First-principles data

Calculations on the Si-N cleavage reaction in the SiN_x wet etch by aqueous NH3 (model cluster SiF3-NHSiH3) (3 further explicit waters, etchant at 1 mol/L, associative path) with PBE0-D3(BJ)/SMD//B3LYP-D4 (remark: this method missed its lab check; no saddle was found, so a constrained structure stands in for it; in ωB97M-V/SMD it lies below a neighboring minimum, so is no barrier from that side) yield a G(TS1) − G(separated reactants) for Si–O bond formation with H transfer at 25 °C of 30.0 kJ mol⁻¹.
With ωB97M-V//r²SCAN+rVV10, we obtain for the ligand transfer O* + Hacac → O-H* + acac*, which hands acac to a top Si atom (originally bonded to 4 O) on a-SiO2 with 1.4 free OH/nm² (1.45 nm² cell) (remark: not checked against measurements; a higher saddle may lie on the way; a lower path may exist; one patch of a glass that a learned potential made; the barrier may be largely the molecule's release from another site; the site is in a strained three-membered ring; the surface is metastable, as it has a lower form) a ΔE‡ relative to the adsorbed state of 1.80 eV, an apparent activation barrier relative to the separated reactants of 0.10 eV and a reverse barrier of 1.34 eV.
With r²SCAN+rVV10, we obtain for the reaction O-H* + MoOF4 → O-MoF4(OH)* on a-Ta2O5 (4.7 OH/nm²) (1.27 nm² cell) (remark: this method missed its lab check on barriers; a lower path may exist; a proton moves first, over the path's highest saddle; one patch of a glass that a learned potential made; the slab has a lower form) a transition-state energy of a proton's move on adsorption (relative to the separated reactants) of -1.14 eV.
With DD-PBE0, we obtain for N on O's site in amorphous In-Ga oxide (In:Ga = 1:5) (at an O site originally bonded to Ga at 1.87 Å, Ga at 1.91 Å, Ga at 1.92 Å) (remark: a learned potential made the glass; not checked against measurements, and a related check on crystals missed; a single hole may be bound too weakly; one site in one model) a (+1/0) defect level below the bottom of the conduction band of 1.38 eV, a (0/-1) defect level below the bottom of the conduction band of 1.09 eV, a (+1/0) defect level above the top of the valence band of 3.00 eV and a (0/-1) defect level above the top of the valence band of 3.29 eV.